DFT results

1. Na3TaF8 (C2/c): DFT (r2SCAN) Ta 5d electron count per atom (filled states) 2.0, Ta 5d-band center vs. VBM (occupied states) -3.63 eV, F 2p electron count per atom (filled states) 5.6, F 2p-band center vs. VBM (occupied states) -1.77 eV
2. tetragonal ScSnTaO₆ (#102): DFT (r2SCAN) mean atoms-in-molecules (AIM) basin volume for Sc 8.4 Å3, mean atoms-in-molecules (AIM) basin volume for Sn 9.8 Å3, mean atoms-in-molecules (AIM) basin volume for Ta 9.0 Å3, mean atoms-in-molecules (AIM) basin volume for O 13.4 Å3
3. Ba2TaS4 (I4/mmm): r2SCAN+rVV10 mean atoms-in-molecules (AIM) basin volume for Ba 26.5 Å3, mean atoms-in-molecules (AIM) basin volume for Ta 12.3 Å3, mean atoms-in-molecules (AIM) basin volume for S 28.6 Å3
4. orthorhombic Li₅MnBr₈ (#65): r2SCAN+U VB1–VB2 splitting in the spin channel of the VBM 0.25 eV
5. CaAl3 (Pmmn): DFT (r2SCAN) ε_2^inter(0.5 eV) 47, ε_2^inter(0.75 eV) 29, ε_2^inter(1 eV) 38, ε_2^inter(1.25 eV) 44, ε_2^inter(1.5 eV) 36, ε_2^inter(2 eV) 28
6. tetragonal W₄Mo₅ (#139): DFT (r2SCAN) N(E_F) 0.44 per eV per atom
7. cubic TiFe₂Rh (#216): r2SCAN + SOC orbital moment per Ti atom (M ∥ a) -0.015 μB, orbital moment per Rh atom (M ∥ a) 0.035 μB
8. orthorhombic Zr₂TiNi₂ (#71): DFT (r2SCAN) volume-specific absorption cross-section σ_abs/V of a small sphere in H₂O (400–700 nm) 15 μm²/μm³, volume-specific absorption cross-section σ_abs/V of a small sphere in H₂O (700–1350 nm) 4.4 μm²/μm³